{"formula": "Al3Sc", "sg": "Pm-3m", "case": "S trapped at a vacancy of Al, S next to 8 Al and 4 Sc, including the vacancy's formation, S taken from S2 gas, removed Al referred to the pure element", "xc": "RPBE on rescaled r²SCAN geometries", "remark": "not checked against measurements", "solution energy E_sol excluding zero-point energy [eV]": 0.24, "ΔE_sol (with r2SCAN ZPE correction) [eV]": 0.24}
{"formula": "organosilicate glass (SiCOH) with 25% of its bridges as Si-CH2-Si (Si32C16O48H32 model)", "case": "one CH4 molecule, at one cell's lowest site, centred 2.5 Å from the nearest atom of the undisturbed glass, closest contact H to H 2.32 Å", "xc": "r²SCAN on r²SCAN+rVV10 geometries", "remark": "not checked against measurements; the glass is a bond-switching model", "E_sol (vs. free gas, < 0 if bound) [eV]": -0.05}
{"formula": "WSi2", "sg": "I4/mmm", "case": "Al on Si's site", "xc": "optB86b-vdW on r²SCAN geometries", "remark": "not checked against measurements; may not be converged with the cell's size", "solution energy of Al relative to bulk Al and bulk Si [eV]": -0.08}
{"formula": "P-doped silica glass (PSG, atomic P/Si = 1/8, Si32P4O74 supercell)", "case": "one H2 molecule, at one cell's lowest site, centred 3.02 Å from the nearest atom of the undisturbed glass, closest contact H to O 2.79 Å", "xc": "PBE0-D3(BJ) on r²SCAN+rVV10 geometries", "remark": "not checked against measurements; the glass is a bond-switching model", "E_sol (vs. free gas, < 0 if bound) [eV]": -0.16}
{"formula": "copper interstitial in amorphous LaAlO3", "case": "charge +2, Fermi level at mid-gap, mean over cells' lowest sites", "xc": "DD-PBE0 on r²SCAN geometries", "remark": "not checked against measurements; a learned potential made the glass", "dissolution energy with respect to a free Cu atom [eV]": -1.91}
{"formula": "IrAl", "sg": "Pm-3m", "case": "S trapped at a vacancy of Ir, S next to 8 Al and 1 Ir, including the vacancy's formation, S taken from S2 gas, removed Ir referred to the pure element", "xc": "r²SCAN+rVV10 on rescaled r²SCAN geometries", "remark": "not checked against measurements; the real crystal is probably full of vacancies, unlike this ideal one", "solution energy E_sol excluding zero-point energy [eV]": 3.10, "ΔE_sol (with r2SCAN ZPE correction) [eV]": 3.12}
{"formula": "OsAl", "sg": "Pm-3m", "case": "point defect C_i, most stable site, C next to 2 Al and 4 Os, C taken from diamond", "xc": "r2SCAN", "remark": "not checked against measurements", "solution energy E_sol excluding zero-point energy [eV]": 1.57}
{"formula": "Si36N22C28H54 model of a-SiCN:H at 39 at% H", "case": "one Ne atom, at one cell's lowest site, centred 2.54 Å from the nearest atom of the undisturbed glass, closest contact Ne to H 2.55 Å", "xc": "PBE0-D3(BJ) on r²SCAN+rVV10 geometries", "remark": "not checked against measurements; the glass is a bond-switching model", "E_sol (vs. free gas, < 0 if bound) [eV]": -0.07}
{"formula": "columbium", "sg": "Im-3m", "case": "C–vacancy complex, C next to 6 Nb, including the vacancy's formation, C taken from diamond", "xc": "r2SCAN", "remark": "not checked against measurements", "solution energy E_sol excluding zero-point energy [eV]": 1.36}
{"formula": "glassy SiO2 of low density", "case": "one CO molecule, at one cell's lowest site, centred 3.28 Å from the nearest atom of the undisturbed glass, closest contact C to O 3.23 Å", "xc": "r²SCAN+rVV10", "remark": "not checked against measurements; the glass is a bond-switching model", "E_sol (vs. free gas, < 0 if bound) [eV]": -0.31, "solution-energy zero-point correction ΔE_ZPE [eV]": 0.02}
{"formula": "Al interstitial in carbon-doped oxide (SiCOH) with CH3:Si = 2:3", "case": "charge +2, Fermi level at mid-gap, mean over cells' lowest sites", "xc": "r2SCAN", "remark": "not checked against measurements; the glass is a bond-switching model", "formation energy in the Al-rich limit (bulk Al reference) [eV]": 3.55, "dissolution energy with respect to a free Al atom [eV]": -0.04}
{"formula": "extra In atom in borosilicate glass with four B to 15 Si", "case": "charge 0, mean over cells' lowest sites", "xc": "PBEsol on r²SCAN geometries", "remark": "not checked against measurements; the glass is a bond-switching model", "formation energy in the In-rich limit (bulk In reference) [eV]": 2.27, "dissolution energy with respect to a free In atom [eV]": -0.46}
{"formula": "Ti2N", "sg": "P42/mnm", "case": "Au substitutional on N", "xc": "RPBE on r²SCAN geometries", "remark": "not checked against measurements", "solution energy of Au relative to bulk Au and N2 [eV]": 7.31}
{"formula": "CoAl", "sg": "Pm-3m", "case": "interstitial C, most stable site, C next to 2 Co and 4 Al, C taken from CH4 with release of H2", "xc": "PBEsol on rescaled r²SCAN geometries", "remark": "not checked against measurements; run without spin, though r2SCAN would give the crystal moments", "solution energy E_sol excluding zero-point energy [eV]": 4.77, "ΔE_sol (with r2SCAN ZPE correction) [eV]": 4.25}
{"formula": "titanium(III) nitride", "sg": "Fm-3m", "case": "point defect Pt_i", "xc": "r2SCAN", "remark": "not checked against measurements; it pushes an atom of N off its site", "Pt defect formation energy (reference: elemental bulk Pt) [eV]": 11.06}
{"formula": "NiAl", "sg": "Pm-3m", "case": "Co on Al's site", "xc": "RPBE on r²SCAN geometries", "remark": "not checked against measurements", "solution energy of Co relative to bulk Co and bulk Al [eV]": 1.68}
{"formula": "copper dialuminide", "sg": "I4/mcm", "case": "phosphorus trapped by the copper vacancy, P next to 2 Cu and 8 Al, including the vacancy's formation, P taken from PH3 with release of H2, removed Cu referred to the pure element", "xc": "r2SCAN", "remark": "not checked against measurements", "solution energy E_sol excluding zero-point energy [eV]": 1.04, "ZPE-corrected solution energy [eV]": 0.84}
{"formula": "nickel monosilicide", "sg": "Pnma", "case": "boron trapped by the nickel vacancy, B next to 4 Si and 1 Ni, including the vacancy's formation, B taken from α-rhombohedral B, removed Ni referred to the pure element", "xc": "RPBE on rescaled r²SCAN geometries", "remark": "not checked against measurements", "solution energy E_sol excluding zero-point energy [eV]": 2.86}
{"formula": "interstitial Ba impurity in hydrogenated silicon nitride dielectric (amorphous SiN:H, [H] = 20 at.%)", "case": "charge +1, Fermi level at mid-gap, mean over cells' lowest sites", "xc": "DD-PBE0 on r²SCAN geometries", "remark": "not checked against measurements; the glass is a bond-switching model; charge or spin leaves the guest in some cells", "dissolution energy with respect to a free Ba atom [eV]": -2.98}
{"formula": "yttrium interstitial in amorphous Ta36Si14N50", "case": "relaxed from the largest voids, mean over sites", "xc": "PBEsol on r²SCAN geometries", "remark": "not checked against measurements; a learned potential made the glass; the glass settled further at some sites", "formation energy in the Y-rich limit (bulk Y reference) [eV]": -2.47}
{"formula": "amorphous carbon-doped silicon oxide (SiCOH) with a methyl/Si molar ratio of two thirds (represented by Si27C18O45H54)", "case": "one Cl2 molecule, at one cell's lowest site, centred 2.41 Å from the nearest atom of the undisturbed glass, closest contact Cl to H 2.86 Å", "xc": "PBE0-D3(BJ) on r²SCAN+rVV10 geometries", "remark": "not checked against measurements; the glass is a bond-switching model; for the intact gas, which may also react with the glass", "E_sol (vs. free gas, < 0 if bound) [eV]": -0.41}
{"formula": "an extra Ir atom in amorphous Ta4N", "case": "relaxed from the largest voids, mean over sites", "xc": "PBEsol on r²SCAN geometries", "remark": "not checked against measurements; a learned potential made the glass", "formation energy in the Ir-rich limit (bulk Ir reference) [eV]": -1.23}
{"formula": "scandium interstitial in amorphous SiO2", "case": "charge 0, mean over cells' lowest sites", "xc": "r²SCAN+rVV10 on r²SCAN geometries", "remark": "not checked against measurements; a learned potential made the glass", "formation energy in the Sc-rich limit (bulk Sc reference) [eV]": 0.32, "dissolution energy with respect to a free Sc atom [eV]": -3.88}
{"formula": "isolated La atom dissolved in sp²-bonded a-BN", "case": "charge +1, Fermi level at mid-gap, mean over cells' lowest sites", "xc": "HSE06 on r²SCAN geometries", "remark": "not checked against measurements; the glass is a bond-switching model; the glass settled further in some cells", "dissolution energy with respect to a free La atom [eV]": -7.13}
{"formula": "NbN", "sg": "P-6m2", "case": "Si on Nb's site, rich limits set by the pure elements or spontaneous vacancies, ignoring other compounds", "xc": "optB86b-vdW on r²SCAN geometries", "remark": "not checked against measurements", "E_sol(Si), Nb-rich, μ_Si = E_bulk(Si) [eV]": 4.07, "E_sol(Si), N-rich, μ_Si = E_bulk(Si) [eV]": 1.40}
{"formula": "TiB2", "sg": "P6/mmm", "case": "Cu substitutional on B", "xc": "PBEsol on r²SCAN geometries", "remark": "not checked against measurements; may not be converged with the cell's size", "solution energy of Cu relative to bulk Cu and bulk B [eV]": 3.63}
{"formula": "pentatitanium trisilicide", "sg": "P63/mcm", "case": "point defect W_Si", "xc": "r2SCAN", "remark": "not checked against measurements", "solution energy of W relative to bulk W and bulk Si [eV]": 3.50}
{"formula": "an extra K atom in amorphous SiOCN with 11% H", "case": "charge +1, Fermi level at mid-gap, mean over cells' lowest sites", "xc": "PBEsol on r²SCAN geometries", "remark": "not checked against measurements; the glass is a bond-switching model", "formation energy in the K-rich limit (bulk K reference) [eV]": -1.61, "dissolution energy with respect to a free K atom [eV]": -2.54}
{"formula": "ScAl", "sg": "Pm-3m", "case": "Cl trapped at a vacancy of Al, Cl next to 1 Al and 4 Sc, including the vacancy's formation, Cl taken from HCl with release of H2, removed Al referred to the pure element", "xc": "PBEsol on rescaled r²SCAN geometries", "remark": "not checked against measurements", "solution energy E_sol excluding zero-point energy [eV]": 1.12, "ΔE_sol (with r2SCAN ZPE correction) [eV]": 1.12}
{"formula": "potassium interstitial in amorphous WN", "case": "relaxed from the largest voids, mean over sites", "xc": "RPBE on r²SCAN geometries", "remark": "not checked against measurements; a learned potential made the glass", "formation energy in the K-rich limit (bulk K reference) [eV]": 1.55}
{"formula": "nickel interstitial in amorphous Si3N4", "case": "charge 0, mean over cells' lowest sites", "xc": "r²SCAN+rVV10 on r²SCAN geometries", "remark": "not checked against measurements; a learned potential made the glass; the guest binds to a flaw of the glass in some cells", "formation energy in the Ni-rich limit (bulk Ni reference) [eV]": 0.92, "dissolution energy with respect to a free Ni atom [eV]": -3.93}
{"formula": "BPSG with an atomic ratio B:P:Si = 3:2:14 (modeled as Si28B6P4O75)", "case": "one Ar atom, at one cell's lowest site, centred 3.09 Å from the nearest atom of the undisturbed glass, closest contact Ar to O 3.17 Å", "xc": "r²SCAN on r²SCAN+rVV10 geometries", "remark": "not checked against measurements; the glass is a bond-switching model", "E_sol (vs. free gas, < 0 if bound) [eV]": -0.05}